Computed values

Ti2VAu (P42/mmc) by DFT (LDA) => electronic DOS in a window of about ±0.4 eV centered on the Fermi energy 1.053 states/eV per atom
MnCo5Ge3 (P63/mcm), Zn substituting for Co (11-fold site), 1 in 20 by BEEF-vdW (remark: not the ground state; doubtful: the cells may differ in a second way, such as a distortion that only some of them made, so their differences needn't come from the stated change) => electronic DOS in a window of about ±0.4 eV centered on the Fermi energy 0.922 states/eV per atom, near-EF spin polarization -28.42 %, cell spin magnetic moment 22.67 Bohr magnetons
TiV5Sb2 (P-4m2), neutral H interstitial, 32-atom cell by DFT-HSE06 => electronic DOS in a window of about ±0.4 eV centered on the Fermi energy 0.538 states/eV per atom
pentaniobium trisilicide (P63/mcm), tungsten replacing silicon (W_Si), 5.56% W by DFT-PBEsol => electronic DOS in a window of about ±0.4 eV centered on the Fermi energy 0.657 states/eV per atom